With HSE06 on r2SCAN geometries, we obtain for heavily doped InAs (F-43m) with 3.7% substitution of As by S ([S] = 6.6×10²⁰ cm⁻³) (non-SOC calculation, ordered array of charge-neutral dopants, undoped r2SCAN+rVV10 cell parameters) (remark: not checked against measurements) an electron–dopant coupling strength (RMS matrix element × cell volume, Δk = 0.60 Å⁻¹, 1.21 eV from the CB edge) of 150 eV Å³.
Calculations on ZnO (space group P63mc) with 1.39% F occupancy of the O sites (5.9×10²⁰ F atoms per cm³) (periodically repeated neutral dopants, lattice constants fixed at the undoped r2SCAN values, no SOC) with TASK on r2SCAN geometries (remark: not checked against measurements) yield an electron–dopant coupling strength (RMS matrix element × cell volume, Δk = 0.40 Å⁻¹, 0.54 eV from the CB edge) of 82 eV Å³.
Calculations on 3C-SiC (F-43m) containing 3.0×10²¹ cm⁻³ of substitutional P_C (6.25% of the C sublattice) (periodically repeated neutral dopants, lattice constants fixed at the undoped r2SCAN values, no SOC) with TASK on r2SCAN geometries (remark: not checked against measurements) yield an electron–dopant coupling strength (RMS matrix element × cell volume, Δk = 1.44 Å⁻¹, 0.00 eV from the CB edge) of 73 eV Å³.
Calculations on InAs (F-43m) with S on 6.25% of the As sites (1.1×10²¹ cm⁻³) (periodic array of neutral dopants, at the undoped r2SCAN+rVV10 lattice, no spin-orbit coupling) with DFT-r2SCAN (remark: not checked against measurements) yield an electron–dopant coupling strength (RMS matrix element × cell volume, Δk = 1.03 Å⁻¹, 1.19 eV from the CB edge) of 50 eV Å³.
Calculations on SiGe (F-43m) with P on 0.926% of the Si sites (2.2×10²⁰ cm⁻³) (ordered alloy, periodic array of neutral dopants, at the undoped r2SCAN lattice, no spin-orbit coupling) with DFT-r2SCAN (remark: not checked against measurements) yield an electron–dopant coupling strength (RMS matrix element × cell volume, Δk = 0.38 Å⁻¹, 0.00 eV from the CB edge) of 29 eV Å³.
Calculations on W-doped β-Ga<sub>2</sub>O<sub>3</sub> (C2/m, 4.17% of Ga sites substituted, 1.6×10²¹ cm⁻³) (uncharged dopants in a regular array, each next to 6 oxygen atoms, r2SCAN lattice as before doping, mirror-only site symmetry, SOC ignored) with LAK on r2SCAN geometries (remark: not checked against measurements; dopant states pin the Fermi level, so the carrier count is an estimate) yield an electron–dopant coupling strength (RMS matrix element × cell volume, Δk = 0.67 Å⁻¹, 1.21 eV from the CB edge) of 48 eV Å³.
With DFT-r2SCAN, we obtain for Si:Bi (Fd-3m, [Bi] = 3.9×10²⁰ cm⁻³, 0.781% of Si sites) (periodically repeated neutral dopants, lattice constants fixed at the undoped r2SCAN values, no SOC) (remark: not checked against measurements) an electron–dopant coupling strength (RMS matrix element × cell volume, Δk = 0.58 Å⁻¹, 0.04 eV from the CB edge) of 46 eV Å³.
With TASK on r2SCAN geometries, we obtain for β-Ga2O3 (C2/m) with Mo on 4.17% of the Ga sites (1.6×10²¹ cm⁻³) (periodic array of neutral dopants, site beside 6 O, at the undoped r2SCAN lattice, no spin-orbit coupling) (remark: not checked against measurements) an electron–dopant coupling strength (RMS matrix element × cell volume, Δk = 0.67 Å⁻¹, 1.21 eV from the CB edge) of 50 eV Å³.
With HSE06 on r2SCAN geometries, we obtain for Bi-doped Si<sub>3</sub>Ge (P-4m2, 6.25% of Ge sites substituted, 7.5×10²⁰ cm⁻³) (ordered alloy, periodic dopants in charge state q = 0, undoped lattice parameters from r2SCAN, w/o SOC) (remark: not checked against measurements) an electron–dopant coupling strength (RMS matrix element × cell volume, Δk = 0.57 Å⁻¹, 0.21 eV from the CB edge) of 52 eV Å³.
With DFT-r2SCAN, we obtain for 3C-SiC (F-43m) with Bi on 3.7% of the C sites (1.8×10²¹ cm⁻³) (periodic array of neutral dopants, at the undoped r2SCAN lattice, no spin-orbit coupling) (remark: not checked against measurements) an electron–dopant coupling strength (RMS matrix element × cell volume, Δk = 0.96 Å⁻¹, 0.89 eV from the CB edge) of 150 eV Å³.
Calculations on heavily doped InP (F-43m) with 3.7% substitution of P by Se ([Se] = 7.3×10²⁰ cm⁻³) (non-SOC calculation, ordered array of charge-neutral dopants, undoped r2SCAN+rVV10 cell parameters) with TASK on r2SCAN geometries (remark: not checked against measurements) yield an electron–dopant coupling strength (RMS matrix element × cell volume, Δk = 0.62 Å⁻¹, 0.83 eV from the CB edge) of 83 eV Å³.
Calculations on hafnium-doped SnO<sub>2</sub> (space group P42/mnm) with 4.17% of the tin substituted (1.1×10²¹ dopant atoms/cm³) (periodically repeated neutral dopants, lattice constants fixed at the undoped r2SCAN values, no SOC) with DFT-r2SCAN (remark: not checked against measurements) yield an electron–dopant coupling strength (RMS matrix element × cell volume, Δk = 0.65 Å⁻¹, 1.50 eV from the CB edge) of 61 eV Å³.
Calculations on GaN (space group P63mc) with 1.39% Sn occupancy of the Ga sites (6.1×10²⁰ Sn atoms per cm³) (periodically repeated neutral dopants, lattice constants fixed at the undoped r2SCAN values, no SOC) with DFT-r2SCAN (remark: not checked against measurements) yield an electron–dopant coupling strength (RMS matrix element × cell volume, Δk = 0.40 Å⁻¹, 0.65 eV from the CB edge) of 180 eV Å³.
With DFT-r2SCAN, we obtain for R3m InGaZnO<sub>4</sub> with Si substituted for 6.25% of the Zn atoms (7.7×10²⁰ cm⁻³) (periodically doped crystal, Ga and Zn segregated by layer, neutral dopants in a C<sub>s</sub> configuration, cell held at the pristine r2SCAN size and shape, no spin-orbit interaction) (remark: not checked against measurements) an electron–dopant coupling strength (RMS matrix element × cell volume, Δk = 0.60 Å⁻¹, 1.09 eV from the CB edge) of 5 eV Å³.
Calculations on Ge (Fd-3m) with Sn on 1.56% of the Ge sites (6.8×10²⁰ cm⁻³) (periodic array of neutral dopants, at the undoped r2SCAN lattice, no spin-orbit coupling, conduction band edge taken at L) with DFT-r2SCAN (remark: not checked against measurements) yield an electron–dopant coupling strength (RMS matrix element × cell volume, Δk = 0.96 Å⁻¹, 0.02 eV from the CB edge) of 59 eV Å³.
With TASK on r2SCAN geometries, we obtain for InGaZnO<sub>4</sub> (R3m) containing 3.1×10²¹ cm⁻³ of Y_Ga defects (25% of Ga sites) (Ga and Zn on separate crystal planes, periodically arranged neutral dopants, cell fixed to the undoped r2SCAN one, spin-orbit interaction omitted) (remark: not checked against measurements) an electron–dopant coupling strength (RMS matrix element × cell volume, Δk = 1.12 Å⁻¹, 2.69 eV from the CB edge) of 77 eV Å³.
With DFT-r2SCAN, we obtain for R3m InGaZnO<sub>4</sub> with Sn substituted for 4% of the Ga atoms (4.9×10²⁰ cm⁻³) (Ga and Zn on separate crystal planes, periodically arranged neutral dopants, cell fixed to the undoped r2SCAN one, spin-orbit interaction omitted) (remark: not checked against measurements) an electron–dopant coupling strength (RMS matrix element × cell volume, Δk = 0.50 Å⁻¹, 0.80 eV from the CB edge) of 170 eV Å³.
With r2SCAN on r2SCAN+rVV10 geometries, we obtain for hexagonal MoS<sub>2</sub> (2H, P63/mmc) with 6.25% Br occupancy of the S site (2.3×10²¹ Br atoms/cm³) (ordered uncharged dopants in a bulk layered crystal, r2SCAN+rVV10-optimized lattice of the undoped material, spin-orbit effects ignored) (remark: not checked against measurements; its carriers are neither clearly free nor bound) an electron–dopant coupling strength (RMS matrix element × cell volume, Δk = 1.14 Å⁻¹, 0.02 eV from the CB edge) of 38 eV Å³.
Calculations on R3m InGaZnO<sub>4</sub> with Hf substituted for 6.25% of the Ga atoms (7.7×10²⁰ cm⁻³) (Ga and Zn on separate crystal planes, periodically arranged neutral dopants, cell fixed to the undoped r2SCAN one, spin-orbit interaction omitted) with DFT-r2SCAN (remark: not checked against measurements) yield an electron–dopant coupling strength (RMS matrix element × cell volume, Δk = 0.60 Å⁻¹, 1.09 eV from the CB edge) of 31 eV Å³.
Calculations on S-doped β-Ga<sub>2</sub>O<sub>3</sub> (C2/m, 5.56% of O sites substituted, 3.2×10²¹ cm⁻³) (periodic array of neutral dopants, site beside 3 Ga (1 of them tetrahedral), at the undoped r2SCAN lattice, no spin-orbit coupling) with DFT-r2SCAN (remark: not checked against measurements) yield an electron–dopant coupling strength (RMS matrix element × cell volume, Δk = 0.87 Å⁻¹, 1.74 eV from the CB edge) of 12 eV Å³.
With TASK on r2SCAN geometries, we obtain for Si:Bi (Fd-3m, [Bi] = 7.7×10²⁰ cm⁻³, 1.56% of Si sites) (periodically repeated neutral dopants, lattice constants fixed at the undoped r2SCAN values, no SOC) (remark: not checked against measurements) an electron–dopant coupling strength (RMS matrix element × cell volume, Δk = 0.58 Å⁻¹, 0.04 eV from the CB edge) of 58 eV Å³.
With DFT-r2SCAN, we obtain for InGaZnO4 (R3m) with Ti on 25% of the Ga sites (3.1×10²¹ cm⁻³) (crystal with Ga and Zn in separate layers, periodic array of neutral dopants, at the undoped r2SCAN lattice, no spin-orbit coupling) (remark: not checked against measurements; dopant states pin the Fermi level, so the carrier count is an estimate) an electron–dopant coupling strength (RMS matrix element × cell volume, Δk = 1.12 Å⁻¹, 2.69 eV from the CB edge) of 40 eV Å³.
With HSE06 on r2SCAN geometries, we obtain for 3C-SiC (F-43m) containing 1.5×10²¹ cm⁻³ of substitutional Sn_C (3.12% of the C sublattice) (periodically repeated neutral dopants, lattice constants fixed at the undoped r2SCAN values, no SOC) (remark: not checked against measurements) an electron–dopant coupling strength (RMS matrix element × cell volume, Δk = 1.44 Å⁻¹, 0.00 eV from the CB edge) of 90 eV Å³.
Calculations on Ge (Fd-3m) with Sb on 0.463% of the Ge sites (2.0×10²⁰ cm⁻³) (periodic array of neutral dopants, at the undoped r2SCAN lattice, no spin-orbit coupling, conduction band edge taken at L) with TASK on r2SCAN geometries (remark: not checked against measurements) yield an electron–dopant coupling strength (RMS matrix element × cell volume, Δk = 1.11 Å⁻¹, 0.03 eV from the CB edge) of 22 eV Å³.